First-principles data

DFT (r2SCAN) run on indium gallium zinc oxide (P2/m), substitutional Sn on the Ga site paired with substitutional N on the O site, ordered cation distribution, stable (not metastable) configuration for each charge state (remark: not checked against measurements) finished: relaxation volume (charge +1, Fermi level at the valence band top) = 11.3 Å³, relaxation volume (charge +1, Fermi level at the conduction band bottom) = 14.5 Å³
RPBE on r2SCAN geometries run on elemental ruthenium (P6₃/mmc), Ni replacing Ru at the peak of the γ-surface path for a 1/3[-12-10] displacement on (10-10) (remark: not checked against measurements; the reference site may not be converged) finished: segregation energy (on the site nearest the fault plane, negative if bound) = -0.103 eV, segregation energy (on the lowest site near the fault, negative if bound) = -0.205 eV